DFT results

crystal & space group & system & method & remark & calculated band-gap energy [eV] & measured \\
\hline
monoclinic BaPd$_2$Sn$_2$ & C2/m, No. 12 & - & HSEsol & - & 0.00 & - \\
tetragonal Ba$_2$VS$_2$Se$_2$ & I4/mmm, No. 139 & lattice fixed to that of Ba$_2$TaS$_2$Se$_2$ & HSE & - & 0.00 & - \\
Sc4InN2S & P-6m2 & - & v2-sregTM & - & 0.00 & - \\
monoclinic BaAgI$_2$Br & C2, No. 5 & - & HSE & - & 3.90 & - \\
rhombohedral La$_2$Si$_2$Te & R$\bar{3}$m, No. 166 & - & HSEsol+SOC & - & 0.00 & - \\
Sc3Al2N5 & R-3m & +2% biaxial strain in the (0001) plane & GW (G0W0@r2SCAN) & - & 1.66 & - \\
monoclinic FePTe & P2$_1$/c, No. 14 & - & LDA & - & 0.65 & - \\
monoclinic CoV$_2$S$_6$ & C2/m, No. 12 & lattice fixed to that of MnV$_2$S$_6$ & rVV10 & - & 0.00 & - \\
NiAs-type BaO & P63/mmc & - & HSE & - & 3.84 & BaO (Fm-3m): band gap 4.2 eV (single crystal) \\
monoclinic In$_2$CuGa$_3$O$_6$ & C2/m, No. 12 & biaxially strained by -3% in the (001) plane & LDA & - & 0.00 & - \\
rhombohedral GeAs$_2$Te$_4$ & R$\bar{3}$m, No. 166 & biaxially strained by -1.2% in the (0001) plane & HSE & - & 0.53 & - \\
tetragonal ordered BaS$_{0.5}$Te$_{0.5}$ & P4/mmm, No. 123 & - & AM05 & - & 1.67 & - \\
Cs2TeO3 & P321 & - & DD-r2SCANH & - & 6.38 & - \\
orthorhombic In$_6$PAs$_4$Sb & Pmm2, No. 25 & - & HSE & - & 0.31 & - \\
tetragonal ordered SnSi$_{1.5}$Ge$_{0.5}$C$_2$ & I$\bar{4}$m2, No. 119 & - & TM & - & 0.00 & - \\
Sn2Pt2S6TeSe & Cm & - & GW (G0W0@r2SCAN) & - & 1.49 & - \\
cubic Ba$_2$AlAsO$_6$ & Fm$\bar{3}$m, No. 225 & - & TASK & - & 2.26 & - \\
monoclinic Ba$_2$MgB$_2$S$_6$ & C2/m, No. 12 & - & RS-DDH & - & 3.22 & - \\
monoclinic TiZn$_2$Si & C2/m, No. 12 & - & HSE12+SOC & - & 0.00 & - \\
wurtzite CdO & P63mc & - & r²SCAN & - & 0.18 & CdO (phase not stated): band gap 0.84 eV (indirect) \\
TiCoS2 & P-31m & - & HSE & - & 0.00 & - \\
orthorhombic Lu$_4$Se$_3$O$_4$ & Amm2, No. 38 & - & r²SCAN & doubtful: the k-mesh, or the interpolation on it, may be too coarse & 1.03 & - \\
cubic Mg$_2$Ag$_6$B & Fm$\bar{3}$m, No. 225 & - & HSE & - & 0.00 & - \\
monoclinic AgAuS$_2$ & C2/m, No. 12 & +2% [100] uniaxial strain & rVV10 & - & 0.00 & - \\